Calculated properties

| crystal | symmetry | case | functional | remark | result |
|---|---|---|---|---|---|
| zinc-blende ZnS | F-43m | point defect Ti_Zn, charge +2, atom: Zn with 4 S at 2.30 to 2.46 Å, 3.9 Å from the defect | HSE06 ΔSCF on r²SCAN geometries | such values missed their lab check, which had only other elements | core-level Zn 2p binding-energy shift (relative to the perfect crystal) 0.88 eV |
| hydroxylated α-cristobalite SiO2(101) (single silanols, 4.9 OH/nm²) | - | band of the symmetric Si-C stretch of CH3 bonded to Si (mixed with the symmetric Si-O stretch of O bonded to two Si; one mode per cell) at the reacting site before the step O-SiMe3* + SiH2(NEt2)2 → O-SiH2(NEt2)* + SiMe3(NEt2) (earlier: SiMe3(NMe2) binds at O-H and loses NMe2 as HNMe2), lateral cell size 1.6 nm² | rev-vdW-DF2 | such values missed their lab check in r2SCAN+rVV10; less sure, as it couples to atoms that were held | harmonic wavenumber 579 cm-1 |
| amorphous mixed oxide of indium, gallium and zinc in the atomic proportions 10:1:1 | - | O atom (bonded to 4 In; 3.29 Å from the defect) at interstitial H (charge +1; as a hydroxyl; nearest metals Zn at 2.5 Å, In at 2.8 Å, In at 2.9 Å, In at 2.9 Å and In at 3.0 Å) | r²SCAN | not checked against measurements; a learned potential made the glass; without the cell's charged background, about 0.2 eV higher per unit of positive charge; with the core hole its sign may differ | initial-state O 1s binding-energy shift (relative to its element's mean in the defect-free film) -0.10 eV; initial-state O 1s binding-energy shift (relative to the same atom without the defect) 0.14 eV |
| the gas-phase protolysis RhF6 + H2O2 → Rh(OOH)F5 + HF | - | - | ωB97M-V//ωB97X-D3(BJ) | - | Eckart tunneling factor at the highest transition state (100 °C, quartet path) 1; Eckart tunneling factor at the highest transition state (200 °C, quartet path) 1; Eckart tunneling factor at the highest transition state (300 °C, quartet path) 1; Eckart tunneling factor at the highest transition state (400 °C, quartet path) 1 |